Computed values

Task: estimate the r2SCAN+rVV10 result for Mg-substituted Pbca Hf$_{0.5}$Zr$_{0.5}$O$_2$ (antipolar orthorhombic), Mg/(all cations) = 3.12%, compensating O vacancy site fraction = 1.56% (epitaxially strained to the (111) plane of the polar phase at +1% biaxial strain, in its own lowest-energy orientation, single Zr$_{16}$Hf$_{15}$MgO$_{63}$ SQS) (remark: not checked against measurements).
Answer: shortest edge of the pseudocubic cell 5.045 Å, middle edge of the pseudocubic cell 5.093 Å and longest edge of the pseudocubic cell 5.266 Å

Task: estimate the ωB97M-V//PBE0-D3(BJ) result for gaseous MoCl3.
Answer: ground-state spin multiplicity 4

Task: estimate the transition-state theory with Eckart tunneling on ωB97M-V//ωB97X-D3(BJ) result for the gas-phase protolysis Rh(acac)3 + HCl → Rh(acac)2Cl + Hacac (Hacac: acetylacetone (enol), acac: acetylacetonate) (remark: this method missed its lab check on rates).
Answer: log10 of the rate constant in cm³ molecule⁻¹ s⁻¹ (100 °C, high-pressure limit) -26.6, log10 of the rate constant in cm³ molecule⁻¹ s⁻¹ (200 °C, high-pressure limit) -23.7, log10 of the rate constant in cm³ molecule⁻¹ s⁻¹ (300 °C, high-pressure limit) -21.8 and log10 of the rate constant in cm³ molecule⁻¹ s⁻¹ (400 °C, high-pressure limit) -20.4

Q: What does r2SCAN+rVV10 give for a 2-atom Sb cluster on the bare AlN(10$\bar{1}$0) surface (most stable of the structures adsorbed flat)?
A: The shortest Sb-Sb distance within the cluster is 2.93 Å, the shortest distance to a surface N atom is 2.20 Å, the net Bader charge on the cluster is -0.25 e, the net Hirshfeld spin moment on the cluster is 0.0 μB and the adhesion energy against the free cluster frozen in this shape (positive if bound) is 3.97 eV.

Task: estimate the CCSD(T)//ωB97X-D3(BJ) result for the CO⁺ + Ir(SiH$_3$) + 2e⁻ fragmentation channel of gas-phase Ir(SiH$_3$)(CO) under electron impact (remark: not checked against measurements; includes a large, rough spin-orbit shift).
Answer: thermochemical threshold energy at 0 K 16.53 eV

Task: estimate the PW6B95-D3(BJ)//ωB97X-D3(BJ) result for the ligand-exchange pathway from IrH(CO)$_4$ + Al(CH$_3$)$_3$ to Ir(CH$_3$)(CO)$_4$ + AlH(CH$_3$)$_2$ in the gas phase (remark: not checked against measurements).
Answer: activation enthalpy at 298 K (from separated reactants, singlet path) 163.0 kJ/mol

Task: estimate the transition-state theory on ωB97M-V//r2SCAN+rVV10 result for the reaction APTES → C9H22NO3Si* + H* (by N-H scission, opening one of the surface's Si-O bonds; APTES = (3-aminopropyl)triethoxysilane) on OH-terminated amorphous SiO$_2$ (4.1 OH nm⁻²) (at a gas pressure of 10 Pa, in a 1.45 nm² simulation cell) (remark: r2SCAN+rVV10 missed its lab check on sticking probabilities; a lower path may exist; one patch of a glass that a learned potential made; the product can fall back, so it assumes a further step that takes 1 s; the slab has a lower form; with estimated vibrations).
Answer: log10 of the net rate per site in s⁻¹, ignoring competing reactions (150 °C) -4.2, log10 of the net rate per site in s⁻¹, ignoring competing reactions (250 °C) -4.8, log10 of the net rate per site in s⁻¹, ignoring competing reactions (350 °C) -6.9 and log10 of the net rate per site in s⁻¹, ignoring competing reactions (450 °C) -8.4

Task: estimate the r2SCAN+rVV10 + SOC result for substitutional C on the Se site in freestanding 1T-HfSe$_2$ monolayer (remark: a shallow level, mostly set by the cell's size; depends on the cell's size; one charge is never the lowest in HSE06 (negative U); such values missed their lab check).
Answer: transition level above valence band (-1/-2) 0.48 eV, transition level below conduction band (-1/-2) 0.31 eV and transition level relative to the vacuum level (-1/-2) -5.24 eV